Simulation summary

Calculations on Rh (Fm-3m) (under a constant hydrostatic pressure of 8 GPa, in shear on (111) along [11-2], other stresses relaxed, stress and strain counted from the hydrostatic state) with PBEsol (remark: not checked against measurements) yield an ideal shear strength (first maximum of the true stress) of 15.1 GPa and a shear strain (engineering) at peak stress of 15.7 %.

Calculations on the gas-phase reaction SnMe3(iBu) → SnHMe3 + Me2C=CH2 with PBE0-D3(BJ) (remark: not checked against measurements) yield a one-step enthalpy of the transition state relative to the reactants at 298 K of 286.5 kJ/mol and a ΔS‡ (298 K, 1 bar), one step of -12 J/(mol K).

Calculations on a freestanding (0001) thin film (t = 2.35 nm) of Ru (P63/mmc) ([11-20] transport, 11 ML slab, 300 K) with PBEsol on rescaled r2SCAN geometries (remark: not checked against measurements) yield a ballistic Landauer conductance per width of 45.9 G₀/nm, a ballistic conductance per unit area of 1.53 ×10¹⁵ S/m², a ballistic conductance per unit area relative to bulk of 1.04 and a relative conductivity σ/σ_bulk (constant-τ approximation, same τ for both) of 0.931.

With r2SCAN+rVV10+SOC, we obtain for Ni substitutional at the S site of freestanding single-layer 2H-MoS2 (remark: such values missed their lab check) a transition level ε(1+/0) measured from the VBM of -0.22 eV, a transition level ε(1+/0) measured down from the CBM of 1.95 eV, a (+1/0) transition level referenced to vacuum of -6.35 eV, a transition level ε(0/1-) measured from the VBM of 1.71 eV, a transition level ε(0/1-) measured down from the CBM of 0.02 eV and a (0/-1) transition level referenced to vacuum of -4.41 eV.

With rev-vdW-DF2, we obtain for an ordered monolayer of the thiol C12H10S (R-SH → RS* + H*, R = biphenyl-4-yl, H* on a surface anion) on bare anatase TiO2(101) slab (molecules packed at 2.58 per nm², 1 to a cell) a mean molecule–substrate bond count of 1 per molecule and a S_ads–Ti_surf bond distance of 2.42 Å.

Calculations on B on Si's site in HfSiO4 (I41/amd) (charge +1, spin 1, about C2v symmetry, nucleus: B with 4 O at 1.41 to 1.55 Å, part of the defect, 1.55 Å from the atom with the most spin) with HSE06 (remark: a lower, rearranged state exists) yield a boron-11 quadrupole coupling constant (QCC) of -1.43 MHz, a ηQ of 0.76, an atomic spin population (Voronoi partitioning) of -0.027 electrons, a net s-electron spin within the atom's projector augmented-wave sphere of -0.009 electrons and a p-orbital spin population in the atom's PAW sphere of -0.027 electrons.

With r2SCAN+rVV10, we obtain for a free-standing (0001) film of 2 cation layers cut from wurtzite (P63mc) ZnO (2×2 cell, with 1 × (O²⁻ added on the positive face and O²⁻ taken off on the negative face) per 36 Å² cell, faces named by its polarization as cut) (remark: not checked against measurements; the film left that phase as it relaxed, and what it became depends on the search; the phase may yet survive in DFT) an average bond length in cation layer 1 from the positive polar surface of 1.899 Å and an average bond length in cation layer 2 from the positive polar surface of 1.899 Å.

Calculations on m-phase Hf0.5Zr0.5O2 with P21/c symmetry (εxx = εyy = 0% referred to the polar phase's (001) plane, this phase's own lowest-energy orientation, one SQS realization, Hf16Zr16O64) with LDA (remark: not checked against measurements) yield a mean static dielectric constant at fixed strain of 18.4, a zero-frequency out-of-plane permittivity, strain-clamped, with the long axis along the film normal and an in-plane twofold axis of 15.2, a one third of the trace of the optical dielectric tensor of 5.17, a smallest principal component of the clamped static dielectric tensor of 15.0, an intermediate principal component of the static permittivity tensor (clamped) of 19.5 and a largest principal static dielectric constant at fixed strain of 20.8.

With ωB97M-V//ωB97X-D3(BJ), we obtain for the gas-phase dissociation MoCpMe(CO)⁺ → MoCp(CO) + CH3⁺ (remark: not checked against measurements; a ground state's spin is unsure) an E_diss at 0 K of 6.00 eV.

Calculations on Ag on Cu's site at the 1/2⟨110⟩ 60° dislocation in Cu (Fm-3m) (Burgers vector 1/2⟨110⟩, line along ⟨110⟩, glide plane (111), one defect per 7.6 Å of line) with r2SCAN on PBEsol geometries (remark: this method missed its lab check) yield a dislocation binding energy Eb (Eb > 0 means attraction) of 0.29 eV.

With r2SCAN ΔSCF on r2SCAN+rVV10 geometries, we obtain for a surface Ti atom (bonded to 7 Si, and to Cl and Al of the adsorbate; level with the adsorbate-free surface's top heavy atom) beside intact adsorbed AlCl3 on bare C54-TiSi2(001) (coverage 0.64 per nm²) (remark: its lab check passed, but had no case like this; the thin slab distorts; the surface is metastable, as it has a lower form; at best metastable, as a reacted form is lower; a bond of the surface opens) a titanium 2p3/2 core-electron binding energy shift (ΔCEBE) from the same level in the substrate of 0.64 eV, an initial-state part of BE(Ti 2p3/2) − BE(substrate Ti 2p3/2) of 1.00 eV and a final-state (screening) contribution to the Ti 2p3/2 binding energy shift from the substrate line of -0.36 eV.

With r2SCAN, we obtain for an interstitial silver atom in m-HfO2 (total magnetic moment 1 μB for q = 0 and 0 μB for q = -1) (remark: one charge is never the lowest (negative U); the host also self-traps holes; such energies were too low in their lab check) a vertical photoluminescence energy for hole capture at charge -1 of 2.43 eV.

With ωB97M-V//ωB97X-D3(BJ), we obtain for gaseous LaCl3(NCMe) (name: (acetonitrile)trichlorolanthanum) a C 2p component of the MO hosting the attached electron after geometry relaxation of the anion of 35 %, a N 2p component of the MO hosting the attached electron after geometry relaxation of the anion of 33 %, a C 2s component of the MO hosting the attached electron after geometry relaxation of the anion of 11 %, a La 5d component of the MO hosting the attached electron after geometry relaxation of the anion of 7 %, a H 1s component of the MO hosting the attached electron after geometry relaxation of the anion of 4 % and a fraction of the excess-electron orbital not spanned by the occupied free-atom shells at the anion equilibrium geometry of 8 %.

Calculations on Sn at the Σ5 (310)[001] symmetric tilt grain boundary in bcc Mo (one solute atom per 0.78 nm²) with PBEsol (remark: only its sign in r2SCAN was checked against measurements) yield a Rice-Wang change in work of separation per solute atom, solute at its most stable site on either fracture surface (negative if embrittling) of -2.18 eV.

With r2SCAN+rVV10, we obtain for the band of the bend of SiH bonded to Ge and two Si (mixed with the bend of SiH bonded to three Si; 2 modes per cell) at the reacting site after the step SiH2Cl2(g) → SiHCl2* + H* (at two bonded surface atoms (bare Ge and bare Ge)) on Si(110) surface with all other sites capped by H (1.3 nm² per periodic cell) (remark: the product may have lower forms) a mean harmonic wavenumber weighted by IR intensity of 629 1/cm.

Calculations on gaseous ZrCl(OH)2 (name: chlorodihydroxozirconium) with ωB97M-V without VV10//ωB97X-D3(BJ) (remark: not checked against measurements) yield a mean electronic polarisability at zero frequency of 10.4 Å^3.

With r2SCAN+rVV10 + harmonic transition-state theory on rescaled r2SCAN geometries and vibrations, we obtain for carbon interstitial migration in V (Im-3m) (remark: the same calculation in r2SCAN missed its lab check on diffusivities; run without spin, though r2SCAN would give the crystal moments) a log₁₀ D (D in m²/s) at 100 °C of -21.8, a log₁₀ D (D in m²/s) at 400 °C of -15.0, a log₁₀ D (D in m²/s) at 800 °C of -11.9, a diffusion Ea (local Arrhenius slope, 400 °C) of 1.12 eV and a log10 D0 (D0 in m²/s, T = 400 °C) of -6.6.

Calculations on the Σ3 (110)/(114)[1-10] asymmetric tilt grain boundary in bcc W with r2SCAN (remark: not checked against measurements) yield a work of separation relative to the crystal's relaxed free surfaces of 5.42 J m-2 and a bulk work of separation W_sep for the same planes as the GB of 7.58 J m-2.

Calculations on Hf0.5Zr0.5O2 (polar orthorhombic Pca2₁) doped with La on 18.8% of the cation sublattice and charge-balanced by vacancies on 4.69% of O sites (σ = 0, Hf13Zr13La6O61 SQS (one configuration), monodomain, direction 1 = longest axis, direction 3 = +P defined from the fluorite structure) with PBEsol (remark: not checked against measurements; functionals disagree widely) yield a d33 of -0.6 pm/V and an effective piezoelectric coefficient d33,f of a clamped film along c of -1.21 pm/V.

With ωB97M-V//ωB97X-D3(BJ), we obtain for the gas-phase dissociative electron attachment e⁻ + Nb(NtBu)H2 → NbH2⁻ + NtBu (remark: not checked against measurements; unsure, as CCSD(T) disagrees) a thermodynamic threshold energy at 0 K of 4.58 eV.

With r2SCAN+rVV10, we obtain for a metal-ferroelectric-metal stack of (001)-oriented Pca2_1 HfO2 and Si-terminated WSi2(001) at zero bias (8 cation planes thick, tetragonal WSi2 strained to fit the film, abrupt single-domain model, polarization counted from cubic fluorite, planes counted from the interface that the polarization points away from) (remark: not checked against measurements) an out-of-plane polar cation–anion displacement in cation layer 2 of 0.31 Å, an out-of-plane polar cation–anion displacement in cation layer 3 of 0.32 Å, an out-of-plane polar cation–anion displacement in cation layer 4 of 0.32 Å, an out-of-plane polar cation–anion displacement in cation layer 5 of 0.33 Å, an out-of-plane polar cation–anion displacement in cation layer 6 of 0.34 Å and an out-of-plane polar cation–anion displacement in cation layer 7 of 0.35 Å.

With ωB97M-V/C-PCM//B3LYP-D4, we obtain for the aqueous cleavage of the Ge-S bond of GeH2(OH)-SGeH3 (a cluster model of GeS2) by acid hydrolysis with H3O⁺ (3 further explicit waters, etchant at 1 mol/L, direct path with no adduct) (remark: this method missed its lab check; the change with temperature is unreliable; probably too high, as the hydronium must stay beside the bond) a log10 of the reaction rate per bond in 1/s from the Eyring equation at 80 °C with 1 M etchant of -3.9 and a log10 of the reaction rate per bond in 1/s from the Eyring equation at 160 °C with 1 M etchant of -2.6.

Calculations on a molybdenum-for-dysprosium substitution in C-type Dy2O3 (8a site, CN = 6 (O), d_avg = 2.28 Å) with DD-RSH-CAM yield a zero-phonon line for electron capture in charge state +2 of 3.43 eV, a reorganization energy for electron capture by the q = +2 defect of 1.12 eV, an average vibrational quantum for electron capture by a centre of charge +2 of 81 meV, a lower bound on the Huang–Rhys factor S for electron capture in charge state +2 of 13.8, a configuration-coordinate crossing-point barrier for electron capture by the +2 charge state of 1.20 eV and a vertical emission energy for radiative electron capture by the +2 state of 2.32 eV.

Calculations on the reaction Ru(chd)(CO)3 → Ru(chd)(CO)2* + CO (Ru(chd)(CO)3 = tricarbonyl(1,3-cyclohexadiene)ruthenium) at a full inhibitor layer of bis(dimethylamino)dimethylsilane (bound by SiMe2(NMe2)2 + H* → SiC4H12N* + C2H7N; 2.1 per nm²), less one molecule per cell, on a-SiO2 with a surface OH coverage of 4.1 per nm² (in-plane cell area 1.45 nm², pressure of the gas 10 Pa) with transition-state theory on rev-vdW-DF2//r2SCAN+rVV10 (remark: not checked against measurements; one patch of a glass that a learned potential made; the reference layer relaxed to a lower form; the slab has a lower form; with estimated vibrations) yield a log10 of the net rate per site in s⁻¹ at 150 °C, ignoring competing reactions of -12.7, a log10 of the net rate per site in s⁻¹ at 250 °C, ignoring competing reactions of -10.3 and a log10 of the net rate per site in s⁻¹ at 350 °C, ignoring competing reactions of -8.7.